Calculated properties

[hybrid DFT (HSE06)] non-crystalline Hf33.33O66.67, C substituting for O, averaged over sites (remark: this method missed its lab check; a learned potential made the glass; only 2 of 6 sites gave a value): Et − EV, vertical transition 0 → -1 = 4.77 eV, E_CBM − ε_vert(0→-1) = 0.82 eV
[hybrid DFT (HSE06)] non-crystalline Si40N40O20, Ti substituting for Si, averaged over sites (remark: this method missed its lab check in oxides; a learned potential made the glass; only 1 of 6 sites gave a value): Et − EV, vertical transition +1 → 0 = 1.51 eV, E_CBM − ε_vert(+1→0) = 3.27 eV
[hybrid DFT (HSE06)] glassy InGaZnO (atomic ratio In:Ga:Zn:O = 14.3:14.3:14.3:57.1), rhenium atom occupying an indium site, mean of the individual site values (remark: this method missed its lab check; a learned potential made the glass; only 3 of 6 sites gave a value): Et − EV, vertical transition 0 → +1 = 1.33 eV, E_CBM − ε_vert(0→+1) = 1.42 eV
[hybrid DFT (HSE06)] non-crystalline La40O60, As substituting for La, averaged over sites (remark: this method missed its lab check; a learned potential made the glass; often inside a band): Et − EV, vertical transition 0 → +1 = -0.08 eV, E_CBM − ε_vert(0→+1) = 4.79 eV
[hybrid DFT (HSE06)] amorphous HfAl2O5, interstitial Co, mean over sites (remark: this method missed its lab check; a learned potential made the glass; only 2 of 6 sites gave a value): Et − EV, vertical transition +1 → 0 = 5.23 eV, E_CBM − ε_vert(+1→0) = 0.39 eV
[hybrid DFT (HSE06)] non-crystalline Nb28.57O71.43, Cl interstitial, averaged over sites (remark: this method missed its lab check; a learned potential made the glass; often inside a band): Et − EV, vertical transition 0 → +1 = -0.05 eV, E_CBM − ε_vert(0→+1) = 4.38 eV
[hybrid DFT (HSE06)] amorphous Si3N4, interstitial Ag, mean over sites (remark: this method missed its lab check in oxides; a learned potential made the glass; only 2 of 6 sites gave a value): Et − EV, vertical transition +1 → +2 = -0.77 eV, E_CBM − ε_vert(+1→+2) = 4.93 eV
[hybrid DFT (HSE06)] non-crystalline Ge33.33O66.67, Mo substituting for Ge, averaged over sites (remark: this method missed its lab check; a learned potential made the glass): Et − EV, vertical transition 0 → +1 = 2.29 eV, E_CBM − ε_vert(0→+1) = 2.94 eV, Et − EV, vertical transition -1 → 0 = 3.75 eV, E_CBM − ε_vert(-1→0) = 1.47 eV
[hybrid DFT (HSE06)] amorphous Al2SiO5, Co on Al's site, mean over sites (remark: this method missed its lab check; a learned potential made the glass; HSE06 spreads holes too much in silica): Et − EV, vertical transition +1 → 0 = 1.75 eV, E_CBM − ε_vert(+1→0) = 4.00 eV, Et − EV, vertical transition 0 → -1 = 3.97 eV, E_CBM − ε_vert(0→-1) = 1.77 eV, Et − EV, vertical transition -1 → 0 = 1.22 eV, E_CBM − ε_vert(-1→0) = 4.52 eV
[hybrid DFT (HSE06)] amorphous AlN, Te on Al's site, mean over sites (remark: this method missed its lab check in oxides; a learned potential made the glass): Et − EV, vertical transition +3 → +2 = 1.93 eV, E_CBM − ε_vert(+3→+2) = 1.59 eV, Et − EV, vertical transition +2 → +1 = 1.34 eV, E_CBM − ε_vert(+2→+1) = 2.16 eV, Et − EV, vertical transition 0 → +1 = 1.07 eV, E_CBM − ε_vert(0→+1) = 2.45 eV
[hybrid DFT (HSE06)] amorphous Al2O3, interstitial Au, mean over sites (remark: this method missed its lab check; a learned potential made the glass; only 3 of 6 sites gave a value): Et − EV, vertical transition +1 → 0 = 5.09 eV, E_CBM − ε_vert(+1→0) = 0.37 eV
[hybrid DFT (HSE06)] non-crystalline Zr18.18Al18.18O63.64, C interstitial, averaged over sites (remark: this method missed its lab check; a learned potential made the glass): Et − EV, vertical transition -4 → -3 = 2.53 eV, E_CBM − ε_vert(-4→-3) = 2.74 eV